Computed values

DFT (LDA) gives TiCrNiAl (F-43m) (+2.4% uniaxial strain along [001], other dimensions held) an electronic DOS in a window of about ±0.2 eV centered on the Fermi energy of 1.745 states/eV per atom, an average Fermi velocity of 1.547 10⁵ m/s, a spin polarisation in the vicinity of the Fermi level of -49.94 % and a maximum site-projected spin moment of 2.704 Bohr magnetons.

DFT-PBEsol gives Au3Pd2 (I4/mmm) (remark: doubtful) an electronic DOS in a window of about ±0.2 eV centered on the Fermi energy of 0.469 states/eV per atom.

HSE03 predicts that tau-MnAl (P4/mmm) (-2.4% biaxial strain in the (110) plane, other dimensions held) has an electronic DOS in a window of about ±0.2 eV centered on the Fermi energy of 0.378 states/eV per atom, a spin polarisation in the vicinity of the Fermi level of -48.03 % and a maximum site-projected spin moment of 3.833 Bohr magnetons. In the lab, unstrained MnAl (τ, P4/mmm) shows an ordered moment of 1.94 μB (for Mn).

N12 gives Zr2Ag3Ge (Pmm2, orthorhombic) an electronic DOS in a window of about ±0.2 eV centered on the Fermi energy of 0.420 states/eV per atom.